At the PET-MAD-S 1.6 (machine-learned potential) level, tetragonal Ti-Ag-Al compound TiAgAl<sub>2</sub> [P4/mmm] shows a shear modulus (VRH average) of 41.01 GPa, an isotropic Young's modulus in the Voigt–Reuss–Hill (VRH) scheme of 106.8 GPa, an elastic stiffness c11 of 172.0 GPa, an elastic stiffness c12 of 40.11 GPa, an elastic stiffness c13 of 76.51 GPa and an elastic stiffness c33 of 94.05 GPa.